Calculated properties

crystal	space group	theory	remark	result	lab value
magnesium manganese tin oxide MgMn2SnO6	#146	r2SCAN	without LO-TO splitting	highest phonon wavenumber at q = 0 (without LO–TO splitting) 619 cm⁻¹	-
dysprosium nickel boride DyNi2B2	#15	r2SCAN	4f moments left out	net magnetic moment μ 0.00 μ_B/atom	-
magnesium chromium selenide MgCr4Se8	#216	r2SCAN	-	maximum local magnetic moment 2.82 μ_B; saturation magnetization 0.41 T; absolute spin polarisation at the Fermi level 65 %; energy of the lowest non-ferromagnetic order relative to the ferromagnetic state 52 meV per magnetic atom	-
diamond cubic Si	Fd-3m	r2SCAN	-	calculated Eg^dir 2.75 eV	smallest direct gap = 3.5 eV (approximate value)